First-principles data

Compound & Symmetry & Theory & Remark & BaGa$_5$–BaAu$_5$ mixing energy (P6/mmm endmembers as reference) [meV per atom] \\
\hline
BaGa2Au3 & P-3m1 & PET-OMAD-S (machine-learned potential) & doubtful: the cell and its end members may not have kept one structure & -190.8 \\